Simulation summary

Calculations on interstitial Cl (Cl<sub>i</sub>) diffusion in NiSi (space group Pnma) (at the energy minimum Cl displaces one Si atom and sits on its lattice site) with r2SCAN+rVV10 on rescaled r2SCAN geometries (remark: not checked against measurements; the small cell strains the interstitial, raising its energy; the small cell strains the saddle, raising its energy; an unconverged hop may be higher; a lower path may have been missed; reaching this path from the most stable site may cost more) yield a [100] migration barrier ΔE<sub>mig</sub> without zero-point vibrational energy (ZPVE) of 1.65 eV and an energy barrier for [100] diffusion with zero-point vibrational energy from r2SCAN of 1.67 eV.
Calculations on interstitial P (P<sub>i</sub>) diffusion in Si<sub>2</sub>Ti (space group Fddd) (at rest P takes a site of Si and pushes that atom out, with a the shortest axis and c the longest) with RPBE on rescaled r2SCAN geometries (remark: not checked against measurements; a lower, broken-up form of the interstitial isn't counted; an unconverged hop may be higher; the path seems to pass a lower site, so the real barrier is higher) yield a [100] migration barrier ΔE<sub>mig</sub> without zero-point vibrational energy (ZPVE) of 0.15 eV and an energy barrier for [100] diffusion with zero-point vibrational energy from r2SCAN of 0.14 eV.